Relaxed structures from a DFT study of these cases:
- interstitial P in TiSi (Pnma)
- off-center P on Ti's site in TiSi (Pnma)
- P on Si's site in TiSi (Pnma)
- P on Si's site near Si on Ti's site in TiSi (Pnma)

They can include metastable forms and reference structures, such as a clean host or a free molecule. Learned potentials proposed many of the starting structures, and made any amorphous part.

A periodic cell (PSi96Ti95), relaxed in r2SCAN:
192
Lattice="0 -10.8938 9.9812 0 10.8938 9.9812 -13.0156 0 -9.9812" pbc="T T T"
Si -12.727 -2.726 -6.765
Ti -10.909 -0.896 -6.829
Si -12.755 0.905 -6.751
Si -9.561 0.909 -5.528
Ti -11.882 4.554 -4.35
Ti -11.884 -2.743 -4.345
Ti -11.892 0.908 -4.324
Si -10.081 -0.948 -4.222
Si -10.074 2.764 -4.228
Si -6.81 -0.902 -3.243
Ti -8.617 -2.734 -3.135
Ti -8.641 0.908 -3.109
Ti -10.906 -4.532 -1.857
Ti -4.402 -0.902 -1.865
Ti -10.912 6.338 -1.867
Si -12.72 -6.359 -1.767
Si -12.739 -2.731 -1.768
Si -6.223 -2.715 -1.785
Ti -10.925 -0.91 -1.828
Si -12.743 0.906 -1.763
Si -6.226 0.909 -1.789
Ti -10.926 2.722 -1.831
Si -12.741 4.543 -1.772
Si -12.723 8.172 -1.772
Si -9.475 -6.345 -0.725
Si -9.474 -2.72 -0.72
Si -9.486 0.907 -0.705
Si -2.967 0.908 -0.727
Si -9.476 4.53 -0.725
Ti -7.648 -4.536 -0.642
Ti -7.654 -0.903 -0.645
Ti -7.655 2.719 -0.645
Ti -11.845 -6.371 0.646
Ti -11.87 -2.726 0.641
Ti -5.359 -2.715 0.633
Ti -11.872 0.907 0.647
Ti -5.365 0.908 0.632
Ti -11.876 4.534 0.638
Ti -5.361 4.529 0.633
Ti -11.858 8.175 0.642
Ti -11.861 -9.994 0.653
Si -10.045 -4.537 0.719
Si -10.047 -0.911 0.733
Si -3.538 -0.904 0.719
Si -10.048 2.723 0.732
Si -3.539 2.72 0.719
Si -10.06 6.337 0.714
Si -9.964 -8.184 0.751
Ti -8.567 -6.33 1.834
Si -6.77 -4.523 1.767
Si -6.792 -0.906 1.771
Si -0.282 -0.909 1.776
Si -6.793 2.721 1.772
Si -6.776 6.344 1.769
Ti -8.61 8.108 1.839
Ti -8.61 -2.728 1.855
Ti -2.109 -2.721 1.855
Ti -8.615 0.907 1.858
Ti -2.11 0.907 1.854
Ti -8.612 4.54 1.854
Si -9.148 -10.058 2.202
Ti -10.896 -8.205 3.144
Ti -10.904 -4.535 3.132
Ti -4.391 -4.533 3.133
Ti -10.909 -0.908 3.141
Ti -4.394 -0.905 3.134
Ti -10.908 2.723 3.142
Ti -4.395 2.722 3.133
Ti -10.906 6.348 3.135
Ti -4.404 6.359 3.135
Si -12.72 -6.36 3.214
Si -6.208 -6.338 3.215
Si -12.73 -2.727 3.217
Si -6.216 -2.718 3.219
Si -12.73 0.907 3.221
Si -6.219 0.908 3.218
Si -12.728 4.54 3.218
Si -6.219 4.536 3.218
Si -6.24 8.196 3.185
Si -9.479 -6.357 4.248
Ti -7.685 -8.185 4.283
Si -2.967 -6.358 4.264
Ti -7.651 -4.544 4.341
Si -9.472 -2.721 4.268
Si -2.966 -2.724 4.271
Si -9.475 0.908 4.271
Si -2.965 0.909 4.271
Si -9.47 4.536 4.271
Si -2.971 4.543 4.266
Ti -7.649 6.362 4.343
Si -9.479 8.169 4.261
Ti -7.702 10.023 4.305
Ti -1.144 -4.541 4.352
Ti -7.65 -0.905 4.353
Ti -1.146 -0.915 4.358
Ti -7.649 2.722 4.357
Ti -1.146 2.731 4.356
Ti -5.373 -9.98 5.6
Ti -5.364 -6.362 5.619
Ti -11.868 -2.722 5.631
Ti -5.357 -2.724 5.628
Ti -11.87 0.907 5.633
Ti -5.36 0.91 5.635
Ti -11.868 4.536 5.634
Ti -5.359 4.54 5.63
Ti -5.372 8.178 5.61
Si -3.541 -8.174 5.705
Si -10.045 -4.539 5.704
Si -3.54 -4.545 5.711
Si -10.046 -0.908 5.718
Si -3.539 -0.908 5.713
Si -10.046 2.723 5.721
Si -3.539 2.726 5.713
Si -10.045 6.35 5.711
Si -3.543 6.363 5.707
Si -6.814 -8.173 6.734
Ti -2.108 -6.363 6.844
Ti -8.616 -6.345 6.84
Si -6.788 -4.542 6.755
Si -0.291 -4.549 6.769
Ti -8.611 -2.725 6.84
Ti -2.114 -2.73 6.849
Si -6.788 -0.907 6.764
Si -0.295 -0.916 6.775
Ti -8.616 0.908 6.846
Ti -2.113 0.908 6.849
Si -6.789 2.724 6.775
Si -0.295 2.729 6.772
Ti -8.61 4.538 6.848
Ti -2.113 4.546 6.842
Si -6.789 6.356 6.758
Si -0.293 6.362 6.764
Ti -2.11 8.179 6.841
Ti -4.402 -8.174 8.115
Ti -4.398 -4.547 8.124
Ti -10.899 -0.9 8.141
Ti -4.4 -0.908 8.126
Ti -10.895 2.711 8.144
Ti -4.395 2.725 8.129
Ti -4.397 6.366 8.121
Si -6.224 -6.363 8.196
Si -6.215 -2.733 8.201
Si -12.722 0.907 8.218
Si -6.224 0.907 8.228
Si -6.211 4.548 8.211
Si -9.486 -2.755 9.243
Ti -1.139 -8.175 9.345
Si -2.967 -6.361 9.258
Ti -7.652 -4.545 9.337
Ti -1.15 -4.546 9.343
Si -2.974 -2.726 9.262
Ti -7.657 -0.95 9.31
Ti -1.151 -0.913 9.348
Si -9.44 0.905 9.26
Si -2.97 0.905 9.262
Ti -1.149 2.726 9.345
Si -2.967 4.549 9.254
Ti -1.146 6.362 9.341
Si -2.966 8.178 9.255
Ti -1.14 9.989 9.344
Ti -7.625 2.76 9.362
Ti -5.365 -2.725 10.622
Ti -5.352 0.943 10.632
Ti -5.354 4.534 10.635
Si -3.543 -4.542 10.702
Si -9.986 -0.933 10.71
Si -3.552 -0.907 10.705
Si -3.515 2.731 10.697
Si -3.538 6.361 10.699
Si -6.891 -0.855 11.728
P -6.803 2.744 11.739
Si -0.278 -8.175 11.756
Ti -2.107 -6.358 11.835
Si -0.281 -4.546 11.751
Ti -2.108 -2.724 11.833
Si -0.286 -0.91 11.759
Ti -2.109 0.904 11.834
Si -0.288 2.723 11.76
Ti -2.105 4.546 11.835
Si -0.282 6.357 11.752
Ti -4.409 -0.897 13.109
Ti -4.407 2.727 13.097
Si -6.224 0.914 13.178
Si -2.972 -2.717 14.242
Si -2.963 0.911 14.241
Ti -1.146 -4.539 14.329
Ti -1.143 -0.909 14.335
Ti -1.139 2.725 14.336
Si -3.546 -0.902 15.685
Si -0.281 -0.906 16.75
Ti -2.106 0.908 16.825
Si -0.279 2.721 16.753
